| Compound | Space group | Method | Remark | Bulk over shear modulus | Longitudinal sound speed [km/s] | Transverse sound speed [km/s] | Mean sound speed [km/s] | Debye temperature [K] | Minimum lattice thermal conductivity [W/(m K)] |
|---|---|---|---|---|---|---|---|---|---|
| La3Rh | Pnma | r2SCAN meta-GGA | metallic, and in good metals electrons carry most of the heat | 2.47 | 2.81 | 1.44 | 1.61 | 152 | 0.32 |
| Ba2SrAl2As4 | C2/m | r2SCAN+rVV10 | - | 1.67 | 4.06 | 2.34 | 2.60 | 255 | 0.53 |
| WZn6 | Fm-3m | r2SCAN meta-GGA | metallic, and in good metals electrons carry most of the heat | 1.98 | 4.72 | 2.59 | 2.89 | 343 | 0.88 |
| Mg5Ag | Cm | r2SCAN meta-GGA | metallic, and in good metals electrons carry most of the heat | 1.73 | 5.17 | 2.96 | 3.29 | 355 | 0.81 |
| Ti3ZnN | Pm-3m | r2SCAN meta-GGA | metallic, and in good metals electrons carry most of the heat | 1.74 | 7.52 | 4.29 | 4.77 | 594 | 1.6 |
| Cu3FeS4 | P-43m | r2SCAN meta-GGA | metallic, and in good metals electrons carry most of the heat | 1.89 | 4.26 | 2.37 | 2.64 | 295 | 0.71 |
| monoclinic VPd₂Cu₂ | C2/m | r2SCAN meta-GGA | metallic, and in good metals electrons carry most of the heat | 2.56 | 5.09 | 2.58 | 2.90 | 364 | 1.0 |
| tetragonal Sc₂Ru₅GaSi₂ | P4/mbm | r2SCAN meta-GGA | metallic, and in good metals electrons carry most of the heat | 2.34 | 6.21 | 3.24 | 3.63 | 440 | 1.2 |
| tetragonal MgRh₅Ga₄ | P4/mmm | r2SCAN meta-GGA | metallic, and in good metals electrons carry most of the heat | 2.09 | 5.57 | 3.01 | 3.36 | 417 | 1.1 |
| triclinic C₃₀H₂₄Cl₆N₄O₈Zn₂ | P-1 | r2SCAN+rVV10 | - | 2.29 | 3.40 | 1.79 | 2.00 | 267 | 0.78 |
| YZrPt6 | P4/mmm | r2SCAN meta-GGA | metallic, and in good metals electrons carry most of the heat | 2.33 | 4.43 | 2.32 | 2.59 | 302 | 0.77 |
| double perovskite Ba₂CaTeO₆ | - | r2SCAN meta-GGA | - | 1.64 | 5.96 | 3.46 | 3.83 | 464 | 1.2 |
| orthorhombic NbNiB₃ | Cmcm | r2SCAN meta-GGA | metallic, and in good metals electrons carry most of the heat | 2.15 | 8.12 | 4.35 | 4.86 | 700 | 2.2 |
| Ca6Bi2ON | Fm-3m | r2SCAN meta-GGA | metallic, and in good metals electrons carry most of the heat | 1.39 | 4.73 | 2.87 | 3.17 | 332 | 0.72 |
| orthorhombic MgGaAs | Cmcm | r2SCAN meta-GGA | metallic, and in good metals electrons carry most of the heat | 2.03 | 4.80 | 2.62 | 2.92 | 318 | 0.75 |
| orthorhombic potassium tetrachlorogallate (KGaCl₄) | Pnna | r2SCAN+rVV10 | - | 2.11 | 3.07 | 1.65 | 1.85 | 182 | 0.39 |